Computed values

r2SCAN+rVV10 run on pristine amorphous HfO2, reaction [C2H6N]* + Ru(EtCp)2 → EtCp* + [C2H6N]Ru(EtCp) (Ru(EtCp)2 = bis(ethylcyclopentadienyl)ruthenium) at a full inhibitor layer of (dimethylamino)trimethylsilane (bound by SiMe3(NMe2) → SiC3H9* + C2H6N*; 0.8 per nm²), supercell area of 1.19 nm² (remark: an unconfirmed saddle; one patch of a glass that a learned potential made) finished: Bader charge of the reacting Hf atom at the transition state = 2.66 e, Bader charge of the reacting N atom at the transition state = -1.10 e, Bader charge of the reacting Ru atom at the transition state = 0.75 e